* tetragonal WSi2 (I4/mmm, #139): r2SCAN energy liberated by reaction with solid Al 0.03 eV per Al atom, first-step mass gain due to Al uptake 56.2 %
* C49-TiSi2: r2SCAN energy liberated by reaction with solid Al 0.14 eV per Al atom, first-step mass gain due to Al uptake 6.5 %